Calculated properties

formula & space group & method & effective mass of electrons [m₀] \\
\hline
cubic Fe4P12U & Im-3 & r²SCAN & 11.00 \\
CaTaSbO$_{6}$ & P$\bar{3}$1c, No. 163 & r²SCAN & 0.90 \\
Li$_{2}$CuPtO$_{4}$ & P2/m, No. 10 & r²SCAN & 7.80 \\
C$_{9}$H$_{13}$NO$_{3}$ & P$\bar{1}$, No. 2 & r²SCAN+rVV10 & 4.20 \\